Lu2Si2O7 (C2/m) by PBE => formation energy from the elements -3.29 eV per atom